r2SCAN+rVV10 gives C13H17N7O in P-1, triclinic an electron mass (at 5° from the normal to the ab plane) of 3.4 m_e, an electron mass (at 17° from a) of 21 m_e and an electron mass (at 17° from the normal to the ac plane) of 34 m_e.
r2SCAN+rVV10 predicts that cesium lutetium selenide (CsLuSe2) in R-3m, rhombohedral has an electron mass (in the ab plane) of 0.40 m_e and an electron mass (along c) of 0.53 m_e.
r2SCAN+rVV10 predicts that Ba3GeSe4 in Pmn2_1, orthorhombic has an electron mass (along c) of 0.31 m_e, an electron mass (along b) of 0.31 m_e and an electron mass (along a) of 49 m_e.
r2SCAN meta-GGA predicts that Sr2InIrO6 in C2/m has an electron mass (at 10° from the normal to the ab plane) of 5.2 m_e, an electron mass (along b) of 8.7 m_e and an electron mass (at 10° from a) of 8.7 m_e.
r2SCAN+rVV10 predicts that Sr2NaSbO in P4/mmm, tetragonal has an electron mass (in the ab plane) of 0.33 m_e and an electron mass (along c) of 0.12 m_e.
r2SCAN meta-GGA gives Na2ZrMo3O12 in C2/c an electron mass (along c) of 2.2 m_e, an electron mass (normal to the bc plane) of 9.3 m_e and an electron mass (along b) of 20 m_e.
r2SCAN+rVV10 predicts that BaP2S6 in C2/c, monoclinic has an electron mass (at 8° from the normal to the bc plane) of 0.83 m_e, an electron mass (at 8° from c) of 1.0 m_e and an electron mass (along b) of 9.3 m_e.
r2SCAN+rVV10 gives C4H8Li2O8 in P-1, triclinic an electron mass (at 2° from [10−1]) of 3.0 m_e, an electron mass (at 20° from [101]) of 4.8 m_e and an electron mass (at 4° from the normal to the ac plane) of 32 m_e.
r2SCAN+rVV10 predicts that strontium calcium lead bromide (SrCa2PbBr8) in P2/m, monoclinic has an electron mass (along [101]) of 0.36 m_e, an electron mass (at 3° from [10−1]) of 17 m_e and an electron mass (along b) of 21 m_e.
r2SCAN meta-GGA predicts that CaIrO4 in Pc has an electron mass (at 8° from c) of 1.4 m_e, an electron mass (along b) of 2.0 m_e and an electron mass (at 8° from the normal to the bc plane) of 5.6 m_e.
r2SCAN+rVV10 predicts that C4H6BCrF5N2 in C2/c has an electron mass (normal to the ab plane) of 2.0 m_e, an electron mass (along a) of 17 m_e and an electron mass (along b) of 23 m_e.
r2SCAN+rVV10 predicts that Rb2Si2S5 in C2/c, monoclinic has an electron mass (along b) of 0.86 m_e, an electron mass (at 5° from a) of 0.96 m_e and an electron mass (at 5° from the normal to the ab plane) of 4.7 m_e.
r2SCAN+rVV10 gives SrCa2PbCl8 in P2/m an electron mass (at 3° from [10−1]) of 0.49 m_e, an electron mass (at 5° from [101]) of 6.3 m_e and an electron mass (along b) of 8.7 m_e.
r2SCAN+rVV10 gives potassium copper arsenide (K5CuAs2) in P6_3/mmc, hexagonal an electron mass (in the ab plane) of 0.31 m_e and an electron mass (along c) of 0.20 m_e.
r2SCAN+U gives V2MnBaK2O8 in P-3m1, trigonal an electron mass (in the ab plane) of 3.2 m_e and an electron mass (along c) of 5.8 m_e.
r2SCAN meta-GGA predicts that BiAgOS in Pcca, orthorhombic has an electron mass (along a) of 0.24 m_e, an electron mass (along c) of 0.25 m_e and an electron mass (along b) of 0.89 m_e.
r2SCAN meta-GGA gives lithium gallium aluminum oxide (Li4GaAl3O8) in R-3m, rhombohedral an electron mass (in the ab plane) of 0.46 m_e and an electron mass (along c) of 0.85 m_e.
r2SCAN+U predicts that calcium lanthanum iron oxide (CaLa2Fe3O9) in Pnma, orthorhombic has an electron mass (along b) of 0.33 m_e and an electron mass (along c) of 3.5 m_e.
r2SCAN+rVV10 gives SiSe in Imma, orthorhombic an electron mass (along b) of 0.13 m_e and an electron mass (along a) of 0.43 m_e.
r2SCAN meta-GGA predicts that SrCaOTe in P4/nmm has an electron mass (in the ab plane) of 0.25 m_e and an electron mass (along c) of 1.4 m_e.
r2SCAN meta-GGA gives PbTiO3 in Cc an electron mass (along b) of 0.62 m_e, an electron mass (at 6° from the normal to the ab plane) of 0.81 m_e and an electron mass (at 6° from a) of 3.3 m_e.
r2SCAN+rVV10 gives cesium sodium copper sulfide (CsNa2CuS2) in I4/mmm, tetragonal an electron mass (in the ab plane) of 0.42 m_e and an electron mass (along c) of 0.30 m_e.
r2SCAN meta-GGA gives silver scandium chloride (Ag3ScCl6) in R-3, rhombohedral an electron mass (in the ab plane) of 2.4 m_e and an electron mass (along c) of 25 m_e.
r2SCAN meta-GGA gives strontium magnesium niobium oxide (Sr3MgNb2O9) in P-3m1, trigonal an electron mass (in the ab plane) of 0.80 m_e and an electron mass (along c) of 1.1 m_e.
r2SCAN+rVV10 gives Ca4SbTe2I in I4/mmm, tetragonal an electron mass (in the ab plane) of 0.30 m_e and an electron mass (along c) of 0.59 m_e.
r2SCAN+rVV10 gives cesium potassium gold arsenide (CsK2Au3As2) in R-3m, rhombohedral an electron mass (in the ab plane) of 0.18 m_e and an electron mass (along c) of 0.50 m_e.
r2SCAN+rVV10 predicts that rubidium yttrium bismuth sulfide (Rb3YBi2S6) in C2/m, monoclinic has an electron mass (along a) of 0.42 m_e, an electron mass (along b) of 0.45 m_e and an electron mass (normal to the ab plane) of 6.3 m_e.
r2SCAN meta-GGA gives AcCO in C2/m, monoclinic an electron mass (along a) of 0.73 m_e, an electron mass (along b) of 5.9 m_e and an electron mass (normal to the ab plane) of 20 m_e.
r2SCAN+rVV10 predicts that HfZr2S6 in C2/m has an electron mass (along b) of 0.48 m_e, an electron mass (at 23° from [101]) of 0.63 m_e and an electron mass (at 2° from [10−1]) of 2.2 m_e.
r2SCAN+U gives manganese vanadium oxide (Mn3V2O8) in I-4, tetragonal an electron mass (in the ab plane) of 18 m_e.
r2SCAN+rVV10 gives sodium selenide (Na2Se2) in P-62m, hexagonal an electron mass (in the ab plane) of 4.1 m_e and an electron mass (along c) of 0.092 m_e.
r2SCAN meta-GGA predicts that strontium copper titanium selenide (SrCuTiSe3) in Cmcm, orthorhombic has an electron mass (along c) of 0.60 m_e, an electron mass (along a) of 1.7 m_e and an electron mass (along b) of 24 m_e.